DFT results

With r2SCAN+rVV10 shifted to the HSE06 gap, we obtain for ZnC$_4$N$_2$S$_4$O$_8$F$_{12}$ (P2$_1$/c) a refractive index at 589 nm at 9° to the c axis of 1.56, an index of refraction for b-polarized light (589 nm) of 1.59 and an index of refraction at 589 nm approximately perpendicular to the bc-plane of 1.61.
Calculations on Ba3Bi2Te2S4 (R-3m) with r2SCAN+rVV10 shifted to the HSE06 gap yield a RI at 589 nm (polarization ⊥ c) of 4.29 and a refractive index along the c axis at 589 nm of 3.39.
Calculations on RbCr$_3$O$_5$ (C2/m) with r2SCAN+U shifted to the HSE06 gap yield an index of refraction at 13° to the a-axis for a wavelength of 589 nm of 2.06, a refractive index at 589 nm at 21° to the c axis of 2.10 and an index of refraction for b-polarized light (589 nm) of 2.16.
Calculations on Li$_2$CrTi$_2$S$_6$ (C2/m) with r2SCAN shifted to the HSE06 gap yield an index of refraction for b-polarized light (589 nm) of 2.46, a refractive index at 589 nm nearly normal to the ab plane of 2.70 and an index of refraction at 7° to the a-axis for a wavelength of 589 nm of 3.52.
Calculations on Tl$_2$AgCrCl$_6$ (C2/m) with r2SCAN+U+rVV10 shifted to the HSE06 gap yield an index of refraction at 589 nm along a principal axis tilted 27° from b of 2.23, an index of refraction at 40° to the a-axis for a wavelength of 589 nm of 2.25 and a refractive index at 589 nm at 4° to the c axis of 2.26.
Calculations on CaFe2O4-type BaGd$_2$O$_4$ with r2SCAN shifted to the HSE06 gap yield a refractive index along the a axis at 589 nm of 2.02, an index of refraction for b-polarized light (589 nm) of 2.05 and a refractive index along the c axis at 589 nm of 2.03.
Calculations on UVSe$_3$ (Pnma) with r2SCAN shifted to the HSE06 gap yield a refractive index along the a axis at 589 nm of 2.72, an index of refraction for b-polarized light (589 nm) of 3.44 and a refractive index along the c axis at 589 nm of 3.09.
With r2SCAN+U+rVV10 shifted to the HSE06 gap, we obtain for Tl2SrMnCl6 (R-3) a RI at 589 nm (polarization ⊥ c) of 1.91 and a refractive index along the c axis at 589 nm of 1.88.
With r2SCAN+rVV10 shifted to the HSE06 gap, we obtain for AgCuAl$_2$Te$_4$ (I$\bar{4}$) a RI at 589 nm (polarization ⊥ c) of 3.14 and a refractive index along the c axis at 589 nm of 3.16.
With r2SCAN shifted to the HSE06 gap, we obtain for RbBeUS$_4$ (P2$_1$/m) a refractive index at 589 nm nearly normal to the ab plane of 2.62, an index of refraction at 8° to the a-axis for a wavelength of 589 nm of 2.93 and an index of refraction at 589 nm along a principal axis tilted 6° from b of 3.28.
Calculations on NH$_4$B$_3$O$_5$ (C2/c) with r2SCAN shifted to the HSE06 gap yield a refractive index at 589 nm at 48° to the c axis of 1.56, an index of refraction for b-polarized light (589 nm) of 1.62 and an index of refraction at 35° to the a-axis for a wavelength of 589 nm of 1.63.
Calculations on C8H5FeNO2S (P-1) with r2SCAN+rVV10 shifted to the HSE06 gap yield an index of refraction at 589 nm along a principal axis tilted 41° from b of 1.74, an index of refraction at 31° to the a-axis for a wavelength of 589 nm of 1.89 and a refractive index at 589 nm at 39° to the c axis of 1.98.
Calculations on LiTl$_2$PaSe$_4$ (P2/m) with r2SCAN shifted to the HSE06 gap+SOC yield an index of refraction at 30° to the a-axis for a wavelength of 589 nm of 2.97, an index of refraction for b-polarized light (589 nm) of 3.10 and a refractive index at 589 nm at 13° to the c axis of 3.49.
Calculations on Ho(NO3)3 (P21/c) with r2SCAN+rVV10 shifted to the HSE06 gap yield an index of refraction for b-polarized light (589 nm) of 1.67, an index of refraction at 35° to the a-axis for a wavelength of 589 nm of 1.69 and a refractive index at 589 nm at 38° to the c axis of 1.81.
Calculations on AgAlP2O7 (P21/c) with r2SCAN shifted to the HSE06 gap yield an index of refraction at 38° to the a-axis for a wavelength of 589 nm of 1.69, an index of refraction for b-polarized light (589 nm) of 1.70 and a refractive index at 589 nm at 16° to the c axis of 1.70.
With r2SCAN+rVV10 shifted to the HSE06 gap, we obtain for C$_7$H$_9$CuNO$_7$P$_2$ (P$\bar{1}$) an index of refraction at 43° to the a-axis for a wavelength of 589 nm of 1.68, an index of refraction at 589 nm along a principal axis tilted 25° from b of 1.82 and a refractive index at 589 nm at 29° to the c axis of 1.84.
With r2SCAN shifted to the HSE06 gap, we obtain for KCeVO$_5$ (C2/c) an index of refraction at 589 nm approximately perpendicular to the bc-plane of 1.91, an index of refraction for b-polarized light (589 nm) of 1.98 and a refractive index at 589 nm at 8° to the c axis of 2.09.
With r2SCAN+rVV10 shifted to the HSE06 gap, we obtain for KTlNpCl$_6$ (P$\bar{3}$1c) a RI at 589 nm (polarization ⊥ c) of 1.79 and a refractive index along the c axis at 589 nm of 1.76.
Calculations on RbUO3F (P21/m) with r2SCAN shifted to the HSE06 gap yield a refractive index at 589 nm at 58° to the c axis of 1.89, an index of refraction for b-polarized light (589 nm) of 1.92 and an index of refraction at 21° to the a-axis for a wavelength of 589 nm of 1.96.
With r2SCAN shifted to the HSE06 gap, we obtain for Sr$_3$SmRhO$_6$ (R$\bar{3}$c) a RI at 589 nm (polarization ⊥ c) of 2.05 and a refractive index along the c axis at 589 nm of 2.18.
With r2SCAN shifted to the HSE06 gap, we obtain for Ba$_3$ZnOs$_2$O$_9$ (P6$_3$/mmc) a RI at 589 nm (polarization ⊥ c) of 2.36 and a refractive index along the c axis at 589 nm of 2.94.
With r2SCAN shifted to the HSE06 gap+SOC, we obtain for CsTlIBr (R3m) a RI at 589 nm (polarization ⊥ c) of 2.04 and a refractive index along the c axis at 589 nm of 2.06.
Calculations on LaCeN$_2$I (P2$_1$/m) with r2SCAN+rVV10 shifted to the HSE06 gap yield an index of refraction at 589 nm approximately perpendicular to the bc-plane of 2.40, an index of refraction for b-polarized light (589 nm) of 2.66 and a refractive index at 589 nm at 4° to the c axis of 2.67.
Calculations on NaHgPS$_4$ (I$\bar{4}$) with r2SCAN+rVV10 shifted to the HSE06 gap yield a RI at 589 nm (polarization ⊥ c) of 2.33 and a refractive index along the c axis at 589 nm of 2.24.
Calculations on CsTbTe$_4$ (P4/nbm) with r2SCAN+rVV10 shifted to the HSE06 gap yield a RI at 589 nm (polarization ⊥ c) of 4.50 and a refractive index along the c axis at 589 nm of 2.63.
Calculations on C$_{12}$H$_{12}$Cl$_4$N$_2$O$_4$ (C2/c) with r2SCAN+rVV10 shifted to the HSE06 gap yield an index of refraction at 7° to the a-axis for a wavelength of 589 nm of 1.69, an index of refraction for b-polarized light (589 nm) of 1.76 and a refractive index at 589 nm nearly normal to the ab plane of 1.80.
Calculations on NaZnGaBr$_4$ (P2$_1$/m) with r2SCAN+rVV10 shifted to the HSE06 gap yield an index of refraction for b-polarized light (589 nm) of 2.00, an index of refraction at 8° to the a-axis for a wavelength of 589 nm of 2.07 and a refractive index at 589 nm nearly normal to the ab plane of 2.12.
Calculations on Na$_3$Mg$_2$WO$_6$ (C2/m) with r2SCAN+U shifted to the HSE06 gap yield an index of refraction for b-polarized light (589 nm) of 1.76, a refractive index at 589 nm nearly normal to the ab plane of 1.91 and an index of refraction at 8° to the a-axis for a wavelength of 589 nm of 2.06.
Calculations on wülfingite (Zn(OH)$_2$) with r2SCAN shifted to the HSE06 gap yield a refractive index along the a axis at 589 nm of 1.58, an index of refraction for b-polarized light (589 nm) of 1.59 and a refractive index along the c axis at 589 nm of 1.58. Experiment gives it a refractive index of 1.572 (wülfingite, at 589 nm, least principal value) and a refractive index of 1.578 (wülfingite, at 589 nm, middle principal value).
With r2SCAN shifted to the HSE06 gap, we obtain for Ca$_2$MnN$_3$ (Cmce) a refractive index along the a axis at 589 nm of 3.82, an index of refraction for b-polarized light (589 nm) of 3.09 and a refractive index along the c axis at 589 nm of 3.56.
With r2SCAN+rVV10 shifted to the HSE06 gap, we obtain for C$_{18}$H$_{18}$N$_2$S$_2$ (Cc) a refractive index at 589 nm nearly normal to the ab plane of 1.81, an index of refraction for b-polarized light (589 nm) of 1.90 and an index of refraction at 4° to the a-axis for a wavelength of 589 nm of 1.99.
Calculations on RbTl2ErBr6 (R3) with r2SCAN+rVV10 shifted to the HSE06 gap yield a RI at 589 nm (polarization ⊥ c) of 1.95 and a refractive index along the c axis at 589 nm of 1.91.